Simulation summary

[r²SCAN+rVV10] Fm-3m TaC(100) on P63mc ZnO(10-10) (remark: this method failed a lab check: work of separation): work of separation W_sep = 1.53 J/m2
[r²SCAN+rVV10 with HSE06 band edges] R-3m NiCl2 (0001)/Fm-3m CaF2 (111) heterojunction: valence band lineup (NiCl2 measured from CaF2) = 1.48 eV, conduction band lineup (NiCl2 measured from CaF2) = -3.77 eV
[r²SCAN+rVV10] P4/nmm NdOCl (001)/I4/mmm Bi2O2Se (103): work of separation W_sep = 0.515 J/m2, minimum interfacial distance = 2.83 angstrom, interfacial dipole = 0.570 eV
[r²SCAN+rVV10] Hf2O6Pb [P42/mnm], partner: Ag(001): DFT (r2SCAN+rVV10) work of adhesion to the silver (001) surface = 1.66 J/m2
[r2SCAN] Sc5Fe2Bi [P4/mmm] (remark: the magnetic order is undecided): total magnetic moment per atom = 0.21 Bohr magnetons per atom
[r2SCAN] CuNa3O12Sb2Ta2 [P42/n]: total magnetic moment per atom = 0.00 Bohr magnetons per atom
[r²SCAN+rVV10] P4/nmm SrHCl (001)/F-43m ZnS (110): work of separation W_sep = 0.182 J/m2, minimum interfacial distance = 3.00 angstrom, interfacial dipole = -0.340 eV
[r²SCAN+rVV10] Pnma SrHfO3 (101)/I4/mmm Sr2TiO4 (001): work of separation W_sep = 2.96 J/m2, minimum interfacial distance = 2.11 angstrom, interfacial dipole = 2.24 eV
[r²SCAN+rVV10] Fm-3m LiF (100)/Pbam Bi2Al4O9 (001): work of separation W_sep = 0.243 J/m2, minimum interfacial distance = 2.07 angstrom, interfacial dipole = 0.204 eV
[r2SCAN] Mg3Ca on amorphous Al2O3 (remark: a learned potential made the glass; this method failed a lab check: effective work function on HfO₂): eWF = 3.33 eV
[r²SCAN+rVV10] In (101) on top of Hf-ended SrHfO3 (101) (orthorhombic perovskite structure): interface distance d_int = 2.41 angstrom
[r2SCAN] interface between silver and iron: specific interface energy σ_int = 0.935 J/m2, ideal work of separation = 2.50 J/m2
[r²SCAN+rVV10] InAl3N4 [Pmn21]: density ρ = 4.56 g/cm³, atomization energy per atom = 5.41 eV atom⁻¹
[r²SCAN+rVV10] R-3 La4Ti3O12 (0001)/P63/mmc MoTe2 (0001): work of separation W_sep = 0.416 J/m2, minimum interfacial distance = 3.42 angstrom, interfacial dipole = -0.300 eV
[r²SCAN+rVV10] P63/mmc Zr(0001) on P42/n Zr3Ge(110): work of separation W_sep = 3.53 J/m2, minimum interfacial distance = 2.93 angstrom, contact potential difference = 0.653 eV
[r2SCAN] Be3Ir4Si(001) surface [I4/mmm], alternate slab termination: specific surface energy = 2.74 J/m2